| crystal | space group | theory | magnetic moment [μB/atom] |
|---|---|---|---|
| La7YSc8O24 | Cm | HSE06 | 0.0 |
| Nb2Cu3O8 | P-1, #2 | r2SCANh | 0.0 |